Simulation summary

HSE06 hybrid DFT gives orthorhombic MoO₈V₂ [Cmm2] a computed Eg of 2.23 eV.
OFR2 gives hexagonal As₂Ta [P6₄22] an E_f of -0.10 eV/atom.
DFT (PBEsol) predicts that tetragonal CaMgSe₂ [P4/mmm] has a computed Eg of 1.29 eV.
DFT-LDA predicts that SnGe [R-3m] has a DOS within ~0.2 eV of EF of 0.180 states/eV per atom and an avg. Fermi velocity vF of 5.163 10⁵ m/s.
HSE06 hybrid DFT predicts that Cu2ZnSnS4 [I-4] (+3% uniaxial strain along [001]) has a minimum optical phonon frequency ω_min at the Γ point (imaginary modes negative) of 76.23 cm^-1.
DFT (PBEsol) gives LiZrIrNi [F-43m] a DOS within ~0.2 eV of EF of 0.351 states/eV per atom, an avg. Fermi velocity vF of 3.386 10⁵ m/s, a Hill-averaged shear modulus GH of 20.19 GPa, a Young's modulus (Voigt–Reuss–Hill average) of 57.96 GPa, a C11 of 151.9 GPa and a C12 of 148.8 GPa.
PET-MAD-S 1.6 (machine-learned potential) gives monoclinic AsGa₅N₂PSb [Cm] (remark: without LO-TO splitting) a maximum zone-center phonon frequency (no LO-TO splitting) of 549 cm^-1.
rVV10 predicts that rhombohedral NbS₈Ta₃ [R3̄m] has a DOS within ~0.4 eV of EF of 0.495 states/eV per atom, a Hill-averaged shear modulus GH of 21.91 GPa, a Young's modulus (Voigt–Reuss–Hill average) of 56.75 GPa, a C11 of 147.3 GPa, a C12 of 36.47 GPa and a C13 of 13.35 GPa.